formula  space group  system  theory  frequency at 50% cumulative lattice thermal conductivity for 100 nm grains [cm^-1]  frequency at 90% cumulative lattice thermal conductivity for 100 nm grains [cm^-1]
TaRuAs  F-43m  at 600 K  DFT (r2SCAN)  100  183